DFT results

r²SCAN+rVV10 gives CsReH2Br8 (space group C2/m) a magnitude of e²qQ/h at the Re site of 396 MHz, a highest nuclear quadrupole resonance frequency of rhenium of 105 MHz, a principal component of the electric field gradient at the hydrogen site of 1.43 ×10²¹ V/m², an asymmetry parameter of the electric field gradient at H of 0.01, a magnitude of e²qQ/h at the H site of 0.099 MHz and a highest nuclear quadrupole resonance frequency of hydrogen of 0.074 MHz.
r2SCAN gives HfRh6Ge3P (space group P-6m2, No. 187) a (ρλ)_max (worst transport axis) of 21.4 ×10⁻¹⁶ Ω m².
r2SCAN predicts that YZr2Ti2 (space group P4/mbm, No. 127) has an avg. Im ε_inter for λ from 800 to 2500 nm of 36.
r²SCAN+rVV10 gives PbInSnBr5 (space group C2/c) a formation energy of -0.82 eV atom⁻¹.
r2SCAN predicts that ZrNiIrZn (space group I-4m2, No. 119) has an interband ε_2 at 0.5 eV of 26, an interband ε_2 at 0.75 eV of 34, an interband ε_2 at 1 eV of 33, an interband ε_2 at 1.25 eV of 27, an interband ε_2 at 1.5 eV of 26 and an interband ε_2 at 2 eV of 21.
r²SCAN+rVV10 gives C28H34CuN4O6 (space group P-1) a mean atoms-in-molecules (AIM) charge on N of -0.84 e, a mean atoms-in-molecules (AIM) charge on H of 0.10 e, a mean atoms-in-molecules (AIM) charge on Cu of 1.18 e, a mean atoms-in-molecules (AIM) charge on C of 0.21 e and a mean atoms-in-molecules (AIM) charge on O of -1.23 e.
r2SCAN predicts that LaIr (space group Pnma, No. 62) has a lanthanum 5d density of states at the Fermi energy per eV per lanthanum atom of 0.16, a lanthanum 4f density of states at the Fermi energy per eV per lanthanum atom of 0.027 and an iridium 5d density of states at the Fermi energy per eV per iridium atom of 0.25.
r2SCAN gives V4Al2CN (space group P-3m1, No. 164) a formation energy of -0.74 eV atom⁻¹.
r2SCAN predicts that ErCu4Al8 (space group I4/mmm, No. 139) has an electronic DOS at the Fermi energy of 0.25 per eV per atom.
r²SCAN+rVV10 gives Zn2GaF8 (space group P-1, No. 2) a mean atoms-in-molecules (AIM) charge on Zn of 1.65 e, a mean atoms-in-molecules (AIM) charge on Ga of 2.21 e and a mean atoms-in-molecules (AIM) charge on F of -0.69 e.
r²SCAN+rVV10 predicts that Ba12Pd5Pt (space group C2/m, No. 12) has a second-order elastic constant C46 of -2.2 GPa.
r²SCAN+rVV10 shifted to the HSE06 gap predicts that C12H19N3O2 (space group P-1, No. 2) has a n(589 nm) at 30° from the a axis of 1.55, a principal refractive index at 589 nm (38° from b) of 1.67 and a n (λ = 589 nm, E at 41° to c) of 1.71.
r²SCAN+rVV10 gives C3H14AgClN6OS3 (space group P-1, No. 2) a second-order elastic constant C24 of -0.4 GPa, a second-order elastic constant C25 of -1.5 GPa, a second-order elastic constant C26 of -5.5 GPa, a second-order elastic constant C34 of 6.2 GPa, a second-order elastic constant C35 of 1.0 GPa and a second-order elastic constant C36 of -3.7 GPa.
r2SCAN predicts that Ca2MgS3 (space group P-3m1, No. 164) has an E_hull of 26 meV atom⁻¹, an energy of cohesion of 4.63 eV atom⁻¹ and a theoretical density of 2.62 g cm⁻³.
r²SCAN+rVV10 gives CaCuVTe3 (space group P21/m, No. 11) an electronic DOS at the Fermi energy of 0.48 per eV per atom.
r2SCAN predicts that MnPt9Sn2 (space group P4/mmm, No. 123) has a Sn 5p PDOS per atom integrated over occupied states of 2.5 and an occupied Sn 5p band center relative to the Fermi level of -5.25 eV.
r²SCAN+rVV10 predicts that RbGdCuTe3 (space group Cmcm, No. 63) has a minimum copper–tellurium bond distance d_min of 2.60 angstrom, a minimum gadolinium–tellurium bond distance d_min of 3.03 angstrom and a minimum rubidium–tellurium bond distance d_min of 3.61 angstrom.
r2SCAN predicts that MnFe2Ni (space group I4/mmm, No. 139) has a manganese 3d density of states at the Fermi energy per eV per manganese atom of 0.43, an iron 3d density of states at the Fermi energy per eV per iron atom of 0.63 and a nickel 3d density of states at the Fermi energy per eV per nickel atom of 0.56.
r²SCAN+rVV10 gives C20H28N2O4 (space group P-1, No. 2) an electron effective mass m_e* (4° off the b-axis) of 0.92 m₀, a conduction-band effective mass 5° off the bc-plane normal of 5.7 m₀ and an effective electron mass at 2° to the ab-plane normal of 18 m₀.
r²SCAN+rVV10 predicts that Ba8NiAg2 (space group C2/m, No. 12) has an electronic DOS at the Fermi energy of 0.69 per eV per atom.
r²SCAN+U predicts that LiFePtO4 (space group Imma, No. 74) has an average iron spin moment with its induced spin polarisation included of 5 Bohr magnetons.
r2SCAN gives CsZnAcF6 (space group Imma, No. 74) a formation energy of -3.50 eV atom⁻¹.
r2SCAN gives Sr4PdPt3 (space group Pmm2, No. 25) a (ρλ)_max (worst transport axis) of 250 ×10⁻¹⁶ Ω m².
r2SCAN gives Th2Hg3Sn3 (space group Pmmm, No. 47) an interband ε_2 at 0.5 eV of 124, an interband ε_2 at 0.75 eV of 69, an interband ε_2 at 1 eV of 45, an interband ε_2 at 1.25 eV of 30, an interband ε_2 at 1.5 eV of 23 and an interband ε_2 at 2 eV of 17.